Simulation summary

When AuPdBaSb$_2$ in P2$_1$/m is calculated with r2SCAN+rVV10, the volume is 25.0 Å³/atom.
When IrMoHf$_2$ in P4/mmm is calculated with DFT (r2SCAN), the DOS at E$_F$ with SOC is 0.67 per eV per atom.